Calculations on GaInAsP (space group R3m) with hybrid DFT (HSE06) yield a calculated Eg^dir of 1.11 eV, a calculated electronic band gap Eg with SOC included of 1.03 eV and a ΔE vs. competing phases of 41 meV per atom.
With r2SCANh, we obtain for YAsTe (space group Pnma) a V/N of 25.4 Å3/atom.